DFT results

B2NP [Pmm2, No. 25]; SCAN; calculated band gap 0.6 eV
SnNiCuAg [F-43m, No. 216]; r2SCAN; calculated band gap 0.0 eV
Pd2HfTe4Se2 [P3m1, No. 156], (0001) plane strained biaxially by -1.6%; PBE+D3(BJ); calculated band gap 0.0 eV
InSe (indium monoselenide), isolated sheet; r2SCAN; calculated band gap 2.0 eV
SrCaHfZrO6 [F-43m]; PW91; calculated band gap 3.4 eV
ZnMgO2 [R-3m, No. 166]; LDA (VWN); calculated band gap 2.6 eV [measured: Mg0.5Zn0.5O (alloy): band gap 4.5 eV (film)]
VNb3O8 [Cmmm, No. 65], -3% strain along [010], no Poisson relaxation; HSE06 (remark: not the ground state); calculated band gap 0.0 eV
Cs2O (cesium oxide) [R-3m, No. 166], biaxially strained by -3% in the (0001) plane, cell otherwise fixed; HSE06@PBE; calculated band gap 2.0 eV [measured: Cs2O (R-3m): band gap 2.0 eV (n-type)]
WMo2S6 [P3m1], +1% uniaxial strain along [11-20]; PBE0@PBE; calculated band gap 2.0 eV
NbCd2ScO6 [P4/mmm, No. 123], lattice fixed to that of ScCd2VO6; PBE+U; calculated band gap 0.0 eV
La5YO9 [P3m1]; PBE0@PBE; calculated band gap 6.5 eV
NiPd2PtSi4 [Pm, No. 6], under 6 GPa pressure; PBE; calculated band gap 0.0 eV